Calculations on C15 CaPt2 in Fd-3m with r2SCAN yield a phonon-limited resistivity at 300 K along the best direction in r2SCAN of 24.82 μΩ cm.
With r2SCAN, we obtain for Hf4Al3 in P6/mmm a phonon-limited resistivity at 300 K along the best direction in r2SCAN of 12.88 μΩ cm, a ratio of the highest to the lowest resistivity by direction in r2SCAN of 2.41, a phonon-limited resistivity at 77 K by Ziman's formula of 3.42 μΩ cm, a rise of the phonon-limited resistivity with temperature at 300 K in r2SCAN of 0.363 % per K, a Drude lifetime of the electrons at 300 K in r2SCAN of 18.9 fs and a plasma energy in r2SCAN of 3.50 eV.
Calculations on HfBeB in P-6m2 with r2SCAN yield a phonon-limited resistivity at 300 K along the best direction in r2SCAN of 10.30 μΩ cm, a ratio of the highest to the lowest resistivity by direction in r2SCAN of 1.15, a phonon-limited resistivity at 77 K by Ziman's formula in r2SCAN of 1.07 μΩ cm, a rise of the phonon-limited resistivity with temperature at 300 K in r2SCAN of 0.462 % per K, a Drude lifetime of the electrons at 300 K in r2SCAN of 12.5 fs and a plasma energy in r2SCAN of 6.03 eV.
With r2SCAN, we obtain for SrPd$_{2}$P$_{2}$ in I4/mmm a phonon-limited resistivity at 300 K along the best direction in r2SCAN of 13.86 μΩ cm, a ratio of the highest to the lowest resistivity by direction in r2SCAN of 2.62, a phonon-limited resistivity at 77 K by Ziman's formula of 4.45 μΩ cm, a rise of the phonon-limited resistivity with temperature at 300 K in r2SCAN of 0.36 % per K, a Drude lifetime of the electrons at 300 K in r2SCAN of 8.4 fs and a plasma energy in r2SCAN of 4.96 eV.
With r2SCAN, we obtain for Y2Ni2Sn in Immm a phonon-limited resistivity at 300 K along the best direction in r2SCAN of 28.79 μΩ cm.
Calculations on CaPdGa2 in Cmcm with r2SCAN yield a phonon-limited resistivity at 300 K along the best direction in r2SCAN of 19.29 μΩ cm, a ratio of the highest to the lowest resistivity by direction in r2SCAN of 1.53, a phonon-limited resistivity at 77 K by Ziman's formula in r2SCAN of 4.63 μΩ cm, a rise of the phonon-limited resistivity with temperature at 300 K in r2SCAN of 0.348 % per K, a Drude lifetime of the electrons at 300 K in r2SCAN of 7.4 fs and a plasma energy in r2SCAN of 5.32 eV.
With r2SCAN, we obtain for CoCuBe$_{2}$ in P4/mmm a phonon-limited resistivity at 300 K along the best direction in r2SCAN of 5.55 μΩ cm, a ratio of the highest to the lowest resistivity by direction in r2SCAN of 1.64, a phonon-limited resistivity at 77 K by Ziman's formula in r2SCAN of 0.52 μΩ cm, a rise of the phonon-limited resistivity with temperature at 300 K of 0.44 % per K, a Drude lifetime of the electrons at 300 K in r2SCAN of 23.2 fs and a plasma energy in r2SCAN of 5.75 eV.
With r2SCAN, we obtain for rock-salt thorium monophosphide a phonon-limited resistivity at 300 K along the best direction in r2SCAN of 14.00 μΩ cm, a ratio of the highest to the lowest resistivity by direction in r2SCAN of 1, a phonon-limited resistivity at 77 K by Ziman's formula in r2SCAN of 2.32 μΩ cm, a rise of the phonon-limited resistivity with temperature at 300 K in r2SCAN of 0.36 % per K, a Drude lifetime of the electrons at 300 K in r2SCAN of 10.9 fs and a plasma energy in r2SCAN of 5.66 eV.
With r2SCAN, we obtain for ThBi$_{2}$ in P4/nmm a phonon-limited resistivity at 300 K along the best direction in r2SCAN of 15.96 μΩ cm, a ratio of the highest to the lowest resistivity by direction in r2SCAN of 2.44, a phonon-limited resistivity at 77 K by Ziman's formula in r2SCAN of 4.28 μΩ cm, a rise of the phonon-limited resistivity with temperature at 300 K in r2SCAN of 0.342 % per K, a Drude lifetime of the electrons at 300 K in r2SCAN of 11.8 fs and a plasma energy in r2SCAN of 4.57 eV.
Calculations on LiCa$_{2}$Mg$_{3}$ in P6$_{3}$/mmc with r2SCAN yield a phonon-limited resistivity at 300 K along the best direction in r2SCAN of 11.35 μΩ cm, a ratio of the highest to the lowest resistivity by direction in r2SCAN of 1.13, a phonon-limited resistivity at 77 K by Ziman's formula in r2SCAN of 1.67 μΩ cm, a rise of the phonon-limited resistivity with temperature at 300 K in r2SCAN of 0.37 % per K, a Drude lifetime of the electrons at 300 K of 17.1 fs and a plasma energy in r2SCAN of 4.92 eV.
With r2SCAN, we obtain for Th3B2C3 in P2/m a phonon-limited resistivity at 300 K along the best direction in r2SCAN of 34.77 μΩ cm, a ratio of the highest to the lowest resistivity by direction in r2SCAN of 5.18, a phonon-limited resistivity at 77 K by Ziman's formula in r2SCAN of 7.22 μΩ cm, a rise of the phonon-limited resistivity with temperature at 300 K in r2SCAN of 0.40 % per K, a Drude lifetime of the electrons at 300 K in r2SCAN of 7.9 fs and a plasma energy in r2SCAN of 3.46 eV.
Calculations on LiOs2Be7Si2 in R3m with r2SCAN yield a phonon-limited resistivity at 300 K along the best direction in r2SCAN of 48.91 μΩ cm, a ratio of the highest to the lowest resistivity by direction in r2SCAN of 1.17, a phonon-limited resistivity at 77 K by Ziman's formula in r2SCAN of 4.46 μΩ cm, a rise of the phonon-limited resistivity with temperature at 300 K of 0.472 % per K, a Drude lifetime of the electrons at 300 K in r2SCAN of 10.5 fs and a plasma energy in r2SCAN of 3.01 eV.
With r2SCAN, we obtain for LiCuH3 in Pm-3m a phonon-limited resistivity at 300 K along the best direction in r2SCAN of 12.55 μΩ cm, a ratio of the highest to the lowest resistivity by direction in r2SCAN of 1, a phonon-limited resistivity at 77 K by Ziman's formula in r2SCAN of 0.61 μΩ cm, a rise of the phonon-limited resistivity with temperature at 300 K in r2SCAN of 0.597 % per K, a Drude lifetime of the electrons at 300 K in r2SCAN of 9.2 fs and a plasma energy in r2SCAN of 6.50 eV.
With r2SCAN, we obtain for LaPd$_{2}$Pt in P4/mmm a phonon-limited resistivity at 300 K along the best direction in r2SCAN of 7.39 μΩ cm, a ratio of the highest to the lowest resistivity by direction in r2SCAN of 1.32, a phonon-limited resistivity at 77 K by Ziman's formula in r2SCAN of 1.80 μΩ cm, a rise of the phonon-limited resistivity with temperature at 300 K in r2SCAN of 0.35 % per K, a Drude lifetime of the electrons at 300 K of 25.5 fs and a plasma energy in r2SCAN of 4.67 eV.
With r2SCAN, we obtain for V2ReTc in Fm-3m a phonon-limited resistivity at 300 K along the best direction in r2SCAN of 8.08 μΩ cm, a ratio of the highest to the lowest resistivity by direction in r2SCAN of 1, a phonon-limited resistivity at 77 K by Ziman's formula in r2SCAN of 0.75 μΩ cm, a rise of the phonon-limited resistivity with temperature at 300 K in r2SCAN of 0.396 % per K, a Drude lifetime of the electrons at 300 K of 24.5 fs and a plasma energy in r2SCAN of 4.97 eV.
Calculations on LaAuGeH in P$\bar{3}$m1 with r2SCAN yield a phonon-limited resistivity at 300 K along the best direction in r2SCAN of 67.06 μΩ cm.
With r2SCAN, we obtain for ThRu$_{2}$Si$_{2}$ in I4/mmm a phonon-limited resistivity at 300 K along the best direction in r2SCAN of 10.33 μΩ cm, a ratio of the highest to the lowest resistivity by direction in r2SCAN of 2.7, a phonon-limited resistivity at 77 K by Ziman's formula in r2SCAN of 2.80 μΩ cm, a rise of the phonon-limited resistivity with temperature at 300 K in r2SCAN of 0.373 % per K, a Drude lifetime of the electrons at 300 K of 13.6 fs and a plasma energy in r2SCAN of 4.49 eV.
Calculations on SrSnP in P4/nmm with r2SCAN yield a phonon-limited resistivity at 300 K along the best direction in r2SCAN of 34.03 μΩ cm.
With r2SCAN, we obtain for ScBe$_{2}$P$_{2}$ in P$\bar{3}$m1 a phonon-limited resistivity at 300 K along the best direction in r2SCAN of 13.62 μΩ cm, a ratio of the highest to the lowest resistivity by direction in r2SCAN of 3.98, a phonon-limited resistivity at 77 K by Ziman's formula in r2SCAN of 1.62 μΩ cm, a rise of the phonon-limited resistivity with temperature at 300 K of 0.419 % per K, a Drude lifetime of the electrons at 300 K in r2SCAN of 12.6 fs and a plasma energy in r2SCAN of 4.62 eV.
With r2SCAN, we obtain for Li2PtAu in I4/mmm a phonon-limited resistivity at 300 K along the best direction in r2SCAN of 3.07 μΩ cm, a ratio of the highest to the lowest resistivity by direction in r2SCAN of 3.33, a phonon-limited resistivity at 77 K by Ziman's formula in r2SCAN of 0.75 μΩ cm, a rise of the phonon-limited resistivity with temperature at 300 K in r2SCAN of 0.363 % per K, a Drude lifetime of the electrons at 300 K in r2SCAN of 21.8 fs and a plasma energy in r2SCAN of 7.48 eV.
Calculations on LuHgIn$_{2}$ in P4/mmm with r2SCAN yield a phonon-limited resistivity at 300 K along the best direction in r2SCAN of 12.23 μΩ cm, a ratio of the highest to the lowest resistivity by direction in r2SCAN of 1.01, a phonon-limited resistivity at 77 K by Ziman's formula in r2SCAN of 2.67 μΩ cm, a rise of the phonon-limited resistivity with temperature at 300 K in r2SCAN of 0.342 % per K, a Drude lifetime of the electrons at 300 K in r2SCAN of 11.3 fs and a plasma energy in r2SCAN of 5.95 eV.
With r2SCAN, we obtain for La$_{2}$Ga$_{2}$Br in P6$_{3}$/mmc a phonon-limited resistivity at 300 K along the best direction in r2SCAN of 37.55 μΩ cm.
Calculations on Ti$_{2}$TlC MAX phase with r2SCAN yield a phonon-limited resistivity at 300 K along the best direction in r2SCAN of 8.95 μΩ cm.
With r2SCAN, we obtain for TcIrSi$_{2}$ in Fm$\bar{3}$m a phonon-limited resistivity at 300 K along the best direction in r2SCAN of 5.70 μΩ cm, a ratio of the highest to the lowest resistivity by direction in r2SCAN of 1, a phonon-limited resistivity at 77 K by Ziman's formula in r2SCAN of 0.74 μΩ cm, a rise of the phonon-limited resistivity with temperature at 300 K in r2SCAN of 0.385 % per K, a Drude lifetime of the electrons at 300 K of 27.7 fs and a plasma energy in r2SCAN of 5.56 eV.
Calculations on CaAg2 in Imma with r2SCAN yield a phonon-limited resistivity at 300 K along the best direction in r2SCAN of 5.81 μΩ cm.
Calculations on SrPt3Be2 in P6/mmm with r2SCAN yield a phonon-limited resistivity at 300 K along the best direction in r2SCAN of 4.16 μΩ cm, a ratio of the highest to the lowest resistivity by direction in r2SCAN of 4.29, a phonon-limited resistivity at 77 K by Ziman's formula in r2SCAN of 1.44 μΩ cm, a rise of the phonon-limited resistivity with temperature at 300 K in r2SCAN of 0.38 % per K, a Drude lifetime of the electrons at 300 K in r2SCAN of 16.3 fs and a plasma energy in r2SCAN of 5.93 eV.
With r2SCAN, we obtain for CaRhH3 in Pm-3m a phonon-limited resistivity at 300 K along the best direction in r2SCAN of 1.93 μΩ cm, a ratio of the highest to the lowest resistivity by direction in r2SCAN of 1, a phonon-limited resistivity at 77 K by Ziman's formula in r2SCAN of 0.14 μΩ cm, a rise of the phonon-limited resistivity with temperature at 300 K in r2SCAN of 0.72 % per K, a Drude lifetime of the electrons at 300 K in r2SCAN of 66.2 fs and a plasma energy in r2SCAN of 6.19 eV.
Calculations on Zr$_{3}$In in I4/mmm with r2SCAN yield a phonon-limited resistivity at 300 K along the best direction in r2SCAN of 32.62 μΩ cm, a ratio of the highest to the lowest resistivity by direction in r2SCAN of 3.19, a phonon-limited resistivity at 77 K by Ziman's formula in r2SCAN of 7.21 μΩ cm, a rise of the phonon-limited resistivity with temperature at 300 K in r2SCAN of 0.36 % per K, a Drude lifetime of the electrons at 300 K in r2SCAN of 8.3 fs and a plasma energy in r2SCAN of 3.73 eV.
With r2SCAN, we obtain for Mg$_{2}$IrSi in P6$_{3}$/mmc a phonon-limited resistivity at 300 K along the best direction in r2SCAN of 5.88 μΩ cm, a ratio of the highest to the lowest resistivity by direction in r2SCAN of 37.74, a phonon-limited resistivity at 77 K by Ziman's formula in r2SCAN of 1.11 μΩ cm, a rise of the phonon-limited resistivity with temperature at 300 K in r2SCAN of 0.40 % per K, a Drude lifetime of the electrons at 300 K in r2SCAN of 20.8 fs and a plasma energy in r2SCAN of 5.19 eV.
Calculations on TiBH in R$\bar{3}$m with r2SCAN yield a phonon-limited resistivity at 300 K along the best direction in r2SCAN of 8.37 μΩ cm, a ratio of the highest to the lowest resistivity by direction in r2SCAN of 1.11, a phonon-limited resistivity at 77 K by Ziman's formula of 0.40 μΩ cm, a rise of the phonon-limited resistivity with temperature at 300 K in r2SCAN of 0.51 % per K, a Drude lifetime of the electrons at 300 K in r2SCAN of 42.1 fs and a plasma energy in r2SCAN of 3.66 eV.
Calculations on SrNi$_{2}$P$_{2}$ in I4/mmm with r2SCAN yield a phonon-limited resistivity at 300 K along the best direction in r2SCAN of 23.99 μΩ cm.
Calculations on Li$_{2}$NiGa in F$\bar{4}$3m with r2SCAN yield a phonon-limited resistivity at 300 K along the best direction in r2SCAN of 8.28 μΩ cm, a ratio of the highest to the lowest resistivity by direction in r2SCAN of 1, a phonon-limited resistivity at 77 K by Ziman's formula in r2SCAN of 1.19 μΩ cm, a rise of the phonon-limited resistivity with temperature at 300 K in r2SCAN of 0.38 % per K, a Drude lifetime of the electrons at 300 K in r2SCAN of 12.3 fs and a plasma energy in r2SCAN of 6.93 eV.